Simulation summary

- BaCaMnTe3 [Cmcm], Sb substituting for Te (6-fold site), 1 in 18: WC (remark: not the ground state) total spin moment ms of the cell 29 μB, largest atomic spin magnetic moment 4.325 μB
- tetragonal SiS2 [I-42d], Ga_Si defect, 1-in-8 replacement: PBEsol (remark: doubtful: the moment doesn't fit the electron count, so bands are partly filled on this k-mesh) total spin moment ms of the cell 0.630 μB, largest atomic spin magnetic moment 0.047 μB
- AlCoMn2 [F-43m], Na_Mn defect (next to 4 Co and 4 Mn), 1-in-16 replacement: r2SCAN (remark: doubtful: the moment doesn't fit the electron count, so bands are partly filled on this k-mesh) total spin moment ms of the cell 59.49 μB, largest atomic spin magnetic moment 3.666 μB
- double perovskite La2MgGeO6, Nb_La defect, 1-in-8 replacement: OFR2 total spin moment ms of the cell 2 μB, largest atomic spin magnetic moment 1.448 μB
- Lu2Si2O7 [C2/m], Ni substituting for Si, 1 in 6: r2SCAN+rVV10 total spin moment ms of the cell 4 μB, largest atomic spin magnetic moment 2.118 μB
- Cs2SiH6 [Fm-3m], neutral H interstitial, 36-atom cell: LDA total spin moment ms of the cell 0.926 μB, largest atomic spin magnetic moment 0.095 μB
- VTaO5 [Pnma], In_V defect, 1-in-4 replacement: PBEsol total spin moment ms of the cell 2 μB, largest atomic spin magnetic moment 0.382 μB
- K2TlFeO4 [I-4], Pb substituting for Fe, 1 in 4: BLYP (remark: not the ground state) total spin moment ms of the cell 14 μB, largest atomic spin magnetic moment 3.801 μB
- 2H-NiBaO3, Mo_Ni defect, with 12.5% molybdenum: r2SCAN total spin moment ms of the cell 2 μB, largest atomic spin magnetic moment 0.765 μB
- VKS2O8 [R-3], N_O defect (4-fold site), 1-in-32 replacement: r2SCAN+rVV10 total spin moment ms of the cell 7 μB, largest atomic spin magnetic moment 1.629 μB
- IrRh2CoO8 [Cmmm], neutral Rh vacancy, 24-atom cell: PBEsol (remark: doubtful) total spin moment ms of the cell 2.558 μB
- VCsS3 [P-1], Ba_Cs defect, with 16.7% barium: HSE12s (remark: doubtful: the run may have ended in a false, metastable or unconverged electronic or spin state) total spin moment ms of the cell 3 μB, largest atomic spin magnetic moment 1.708 μB
- Na2H6PtO6 [P-3], Sr_Na defect, with 16.7% strontium: LMBJ total spin moment ms of the cell 1 μB, largest atomic spin magnetic moment 0.196 μB
- Gd2Cl3 [C2/m], neutral V_Gd defect (5-fold site), periodic cell with 30 atoms: HSE06+SOC (remark: doubtful) total spin moment ms of the cell 79.47 μB, largest atomic spin magnetic moment 6.961 μB, maximum absolute local orbital moment 0.008 μB
- CsKMg2Sb2 [P4mm], neutral Cu interstitial, 24-atom cell: PBEsol+D3(BJ) (remark: doubtful: the moment doesn't fit the electron count, so bands are partly filled on this k-mesh) total spin moment ms of the cell 0.714 μB, largest atomic spin magnetic moment 0.252 μB
- HgTeSe2, Sb_Se defect in a sheet, 1-in-24 replacement: LDA (remark: doubtful) total spin moment ms of the cell 0.006 μB, largest atomic spin magnetic moment 0.001 μB
- MgBa2As2 [Ibam], C_As defect, 1-in-12 replacement: r2SCAN+D3(BJ) total spin moment ms of the cell 1 μB
- UCdO4 [R-3m], Ag substituting for Cd, 1 in 4: PBEsol total spin moment ms of the cell 1 μB, largest atomic spin magnetic moment 0.370 μB
- RhSmSr3O6 [R-3c], Pd_Rh defect, 1-in-4 replacement: PBEsol total spin moment ms of the cell 21 μB, largest atomic spin magnetic moment 5.033 μB
- TiZrSr2O6 [C2/m], neutral Ti_Sr defect, periodic cell with 30 atoms: PBEsol total spin moment ms of the cell 1.999 μB, largest atomic spin magnetic moment 0.589 μB
- CoLa2CaO6 [R-3], neutral Ca_La defect, periodic cell with 30 atoms: r2SCAN+rVV10 total spin moment ms of the cell 4 μB
- Na2GeSe3 [P21/c], P substituting for Se (site 2 of 3), 1 in 12: r2SCAN+D3(BJ) total spin moment ms of the cell 1 μB, largest atomic spin magnetic moment 0.419 μB
- HCrO2 [Cc], neutral O interstitial, 32-atom cell: vdW-DF-C09 total spin moment ms of the cell 0.000 μB, largest atomic spin magnetic moment 2.711 μB
- TiBr$_{2}$I [Ama2, orthorhombic], neutral titanium-on-iodine antisite defect, 32-atom cell: rVV10 (remark: doubtful) total spin moment ms of the cell 3.046 μB
- Sc7CoBr12 [R-3], Se substituting for Br (site 1 of 2), 8.33% Se: r2SCAN+rVV10 total spin moment ms of the cell 1 μB, largest atomic spin magnetic moment 0.271 μB
- ferroelectric TaLiO3, Ga_Ta defect, with 12.5% gallium: PBEsol total spin moment ms of the cell 2 μB, largest atomic spin magnetic moment 0.471 μB
- γ-GaSe, Zr_Ga defect (site 1 of 2), 1-in-14 replacement: r2SCAN+rVV10 total spin moment ms of the cell 1 μB, largest atomic spin magnetic moment 0.482 μB
- Zn2CdMg3S6 [Cm], Bi_Mg defect (site 1 of 3), 1-in-9 replacement: PBEsol total spin moment ms of the cell 1 μB, largest atomic spin magnetic moment 0.263 μB
- MgAl2O4 [Cmcm], Nb substituting for Mg, 1 in 10: PBEsol total spin moment ms of the cell 1 μB, largest atomic spin magnetic moment 0.561 μB
- VTlCs2Se4 [I-42m], Cd_Tl defect, 1-in-4 replacement: TASK total spin moment ms of the cell 1 μB, largest atomic spin magnetic moment 0.866 μB
- MgAgAs-type PtTiGe, Be_Pt defect, 1-in-8 replacement: r2SCAN+D3(BJ)-ATM total spin moment ms of the cell 1.99 μB, largest atomic spin magnetic moment 0.320 μB
- alpha-WO3 [P4/nmm], Ir_W defect, 1-in-8 replacement: AM05 (remark: doubtful: the moment doesn't fit the electron count, so bands are partly filled on this k-mesh) total spin moment ms of the cell 1.444 μB, largest atomic spin magnetic moment 0.387 μB